DFT results

According to r2SCAN+rVV10, a surface Si atom (bonded to O and 2 C, and to Cl of the adsorbate; 1.1 Å below the adsorbate-free surface's top heavy atom) beside reacted BCl3 (split into CH3BCl2 (with CH3 from the slab, with no bond to the surface) and Cl (on Si)) on TMS-silylated amorphous SiO2 with 2.1 O-SiMe3 and 2.1 OH per nm² (θ = 0.69 nm⁻²) (remark: one small patch, and a learned potential made the glass; the surface is metastable, as it has a lower form; other products may be lower) has a Si-O bond distance of 1.64 Å, a d_min(Si–C) of 1.84 Å, a Si-C bond length (max) of 1.85 Å and a Si–Cl bond length to the adsorbate of 2.08 Å.

According to r2SCAN+rVV10, a Si atom (bonded to O and 3 C) of intact adsorbed SiMe3(OH) on uncovered (111) face of iridium (θ = 0.98 nm⁻²) has a Si-O bond distance of 1.71 Å, a d_min(Si–C) of 1.85 Å, a Si-C bond length (max) of 1.86 Å and a vertical distance above the highest heavy atom of the adsorbate-free surface of 3.6 Å.